| crystal | system | functional | remark | adsorption energy of the intact molecule, negative when bound [eV] |
|---|---|---|---|---|
| bare TiN(100) | hydridodimethylaluminium adsorbed on a full inhibitor layer of aniline (bound by aniline → C6H6N* + ½ H2; 4.5 per nm²), less one molecule per cell,, 1.78 nm² cell | rev-vdW-DF2//r2SCAN+rVV10 | not checked against measurements | -1.69 |